| compound | space group | system | method | remark | result |
|---|---|---|---|---|---|
| Nb2SO3 | Pm | - | r2SCAN | doubtful: it includes the strain energy of another functional's geometry | formation energy -2.11 eV per atom |
| V4MoAl | P4/mmm | at 6 GPa | MACE-MPA-0 (machine-learned potential) | without LO-TO splitting | highest zone-center phonon 358 cm⁻¹ |
| Ag4Au2TaNbS8 | P-4m2 | -3% biaxial strain in the (001) plane, other dimensions held | HSE06 | - | calculated smallest direct gap 2.492 eV; energy relative to the unstrained cell 9.952 meV/atom; mean in-plane stress, positive in tension -2.038 GPa |
| ZnHgPb2O6 | R3 | - | HSE06 | - | electron effective mass 0.11 electron masses |
| Ti2Ni2Cu2InAl | P-4m2 | - | r2SCAN | - | resistivity from phonons at 300 K (in the basal plane) 34.07 μΩ cm; resistivity from phonons at 300 K (along c) 38.50 μΩ cm; electron-phonon coupling constant λ 0.276; electrons' mean free path at 300 K 5.439 nm |
| Li2Be2PAs | P4mm | - | HSEsol | - | calculated band gap 1.62 eV |
| CaIn2Sb | C2/m | - | r2SCAN | doubtful: the k-mesh, or the interpolation on it, may be too coarse | lattice constant a 6.458 Å; lattice constant b 6.518 Å; lattice constant c 5.132 Å |
| Hf2Rh2AsP | P-4m2 | - | r2SCAN | - | electron effective mass 0.35 electron masses |